Au1 Ga2 V1 in #123
functional: r²SCAN
basal-plane ρλ: 15.32 10⁻¹⁶ Ω m²
ρλ figure of merit for c-axis transport: 23.07 10⁻¹⁶ Ω m²

RuIr2Si2 in P-3m1
functional: GGA-PBEsol
basal-plane ρλ: 8.249 10⁻¹⁶ Ω m²
ρλ figure of merit for c-axis transport: 12.39 10⁻¹⁶ Ω m²
polycrystalline Poisson's ratio ν (Hill average): 0.314
polycrystalline longitudinal sound velocity: 5.561 km s⁻¹
aggregate shear-wave velocity V$_{S}$: 2.896 km s⁻¹
Debye temperature (elastic): 401.4 K

Pd3 Pt1 in #187, on the lattice of PtAu3
functional: GGA-PBEsol
basal-plane ρλ: 4.178 10⁻¹⁶ Ω m²
ρλ figure of merit for c-axis transport: 7.929 10⁻¹⁶ Ω m²

La1 Sn2 in #164
functional: r²SCAN
basal-plane ρλ: 12.16 10⁻¹⁶ Ω m²
ρλ figure of merit for c-axis transport: 21.55 10⁻¹⁶ Ω m²